DFT results

crystal & case & method & F$_{restoring}$ on Cl at t = 8.68 fs [eV/Å] & F$_{restoring}$ on Cl at t = 17.68 fs [eV/Å] & F$_{restoring}$ on Cl at t = 26.68 fs [eV/Å] & F$_{restoring}$ on Cl at t = 35.68 fs [eV/Å] & F$_{restoring}$ on Cl at t = 46.18 fs [eV/Å] & F$_{restoring}$ on Cl at t = 55.18 fs [eV/Å] \\
\hline
aminated monoclinic HfO2(001), with 3.8 bridging NH2 and 3.8 bridging OH per nm², then modified (added HCl: 1.9 per nm²) & recoil ejection of Cl from the surface, 1.06 nm² slab at 0 K, Cl launched at 6.975 eV along the outward normal from 0.96 Å below the top atom, 2 bonds to substrate Hf, single run & r2SCAN molecular dynamics & 1.16 & 1.08 & 0.92 & 0.84 & 0.78 & 0.74 \\